InGa3P3Sb (P3m1, No. 156), 2 GPa / PET-OMat-S (machine-learned potential) / lowest optical phonon at the zone centre (negative if imaginary): 33.67 cm⁻¹
Y2NBi (P4/nmm) / r2SCAN meta-GGA (remark: without LO-TO splitting) / highest zone-center phonon: 505 cm-1
hafnium zirconium tin selenide HfZrSnSe6 (P312, No. 149), -1% biaxial strain parallel to (0001) / HSE06+D3(BJ) / volume: 24.0 Å³/atom
Ag2ZnGeS3Te (Cm, No. 8) / MN15 / theoretical band gap: 2.74 eV
Si3GeTe4I4 (P1, No. 1), -2.25% biaxial strain parallel to (010), zero out-of-plane strain / PET-OMat-S+D3(BJ) (machine-learned potential) (remark: without LO-TO splitting) / highest zone-center phonon: 472 cm-1
indium gallium phosphide InGa2P3 (I-4m2, No. 119), 2 GPa / PET-MAD-S 1.6 (machine-learned potential) / lowest optical phonon at the zone centre (negative if imaginary): 73.64 cm⁻¹ / mean lattice thermal conductivity at 300 K: 51.21 W/(m K) / lattice thermal conductivity across the c axis at 300 K: 58.56 W/(m K) / mean lattice thermal conductivity at 300 K with a single isotope of each element: 53.78 W/(m K)
Cu2AuSbSe4 (I-42m, No. 121) / HSE06 hybrid DFT / highest zone-centre vibration of the computed cell: 236.9 cm⁻¹
Zn2Si2PAs3 (C2, No. 5), +3% biaxial strain parallel to (001), zero out-of-plane strain / r2SCAN meta-GGA / lowest optical phonon at the zone centre (negative if imaginary): 89.61 cm⁻¹ / mean electronic relative permittivity: 11.01 / long-wavelength refractive index (mean over directions): 3.319
GeSbTe3 (R3m, No. 160) / DFT-LDA / lowest optical phonon at the zone centre (negative if imaginary): 49.62 cm⁻¹
intermetallic NbZnPt2 (P4/mmm, No. 123) / HSE06 hybrid DFT / formation energy: -0.46 eV/atom
CaAg4P2 (Cmmm), -1.6% biaxial strain in the (001) plane / MS-B86bl / density of states within about 0.2 eV of the Fermi level: 0.239 states/eV per atom
ZnCd4S2Se3 (R3m, No. 160), -1% biaxial strain parallel to (0001) / Stillinger-Weber (force field) / volume: 25.0 Å³/atom
Pb2O3 (dilead trioxide) (P2_1/c, No. 14), 12 GPa / GAM / theoretical smallest direct gap: 1.266 eV
tin platinum oxide SnPtO4 (I4_1md, No. 109) / TASK / electron effective mass: 0.48 m_e
zinc tantalum vanadium oxide Zn3TaVO8 (Cmc2_1, No. 36) / r2SCAN meta-GGA (remark: doubtful) / electron effective mass: 4.71 m_e
NiAl (nickel monoaluminide) (Pmmn, No. 59) / LDA (VWN) (remark: doubtful: it includes the strain energy of another functional's geometry) / energy relative to the CsCl type structure: 69.72 meV/atom